Q: What does DFT-PBEsol give for Sr₂Li₂AsP in #26?
A: The mean distance from P to its 9 nearest neighbours is 2.949 Å.